First-principles data

- Hf<sub>3</sub>S<sub>2</sub>SeTe<sub>3</sub> in R3, No. 146, -3% biaxial strain in the (0001) plane, other dimensions held: r²SCAN+D3(BJ) (remark: without LO-TO splitting) highest zone-center phonon frequency 298 cm⁻¹
- BiLaO<sub>4</sub> in C2/c, No. 15: SevenNet-l3i5 (machine-learned potential) (remark: without LO-TO splitting) highest zone-center phonon frequency 586 cm⁻¹
- W<sub>5</sub>NbTa<sub>2</sub> in P-4m2, No. 115: DFT-HSE06 (remark: without LO-TO splitting) highest zone-center phonon frequency 255 cm⁻¹
- GaNiTi<sub>4</sub>C<sub>2</sub> in P-6m2, No. 187: DFT-HSE06 (remark: without LO-TO splitting) highest zone-center phonon frequency 639 cm⁻¹
- RuSrP in P4/nmm, No. 129, -1.6% biaxial strain in the (001) plane: DFT-HSE06 (remark: without LO-TO splitting) highest zone-center phonon frequency 389 cm⁻¹
- Rh<sub>5</sub>Nb in Cmmm, No. 65: DFT-HSE06 (remark: without LO-TO splitting) highest zone-center phonon frequency 264 cm⁻¹
- SnPtZr in F-43m, No. 216, +3% uniaxial strain along [001], other dimensions held: DFT-PBEsol (remark: without LO-TO splitting) highest zone-center phonon frequency 186 cm⁻¹
- FeCoO<sub>3</sub> in R3c, No. 161, on the lattice of TiFeO3: SevenNet-0 (machine-learned potential) (remark: without LO-TO splitting) highest zone-center phonon frequency 416 cm⁻¹
- InHBr in Immm: DFT-PBEsol (remark: without LO-TO splitting) highest zone-center phonon frequency 4125 cm⁻¹
- AlHf<sub>2</sub> in P6<sub>3</sub>/mmc, No. 194: DFT-PBEsol (remark: without LO-TO splitting) highest zone-center phonon frequency 305 cm⁻¹
- CdHgSeTe in Pm: DFT-PBEsol (remark: without LO-TO splitting) highest zone-center phonon frequency 172 cm⁻¹
- ScRbTe<sub>2</sub> in R-3m, No. 166, -0.5% uniaxial strain along [1-100]: DFT-PBEsol (remark: without LO-TO splitting) highest zone-center phonon frequency 235 cm⁻¹
- ordered HgS<sub>0.25</sub>Se<sub>0.25</sub>Te<sub>0.5</sub> in P3m1, No. 156: Stillinger-Weber (force field) (remark: without LO-TO splitting) highest zone-center phonon frequency 323 cm⁻¹
- Ga<sub>3</sub>Y<sub>6</sub>Mg<sub>2</sub>Si in I4mm, No. 107, -2.4% biaxial strain in the (001) plane: DFT-r2SCAN (remark: without LO-TO splitting) highest zone-center phonon frequency 245 cm⁻¹
- Ti3TaMoAl in I4/mmm: EAM (force field) (remark: doubtful: it relaxed to a cell whose proportions differ from the given one's by over 8%; without LO-TO splitting) highest zone-center phonon frequency 275 cm⁻¹
- Au<sub>8</sub>CrZr in P4/m, No. 83, on the lattice of ZrTiAu8: PET-OMat-S (machine-learned potential) (remark: without LO-TO splitting) highest zone-center phonon frequency 173 cm⁻¹